{"compound": "ZrHf2TiO8", "space_group": "P-1", "method": "SCAN", "remark": "doubtful: it includes the strain energy of another functional's geometry", "mixing enthalpy with respect to C2/m ZrTi3O8 and C2/m ZrHf3O8 [meV atom⁻¹]": 11.84}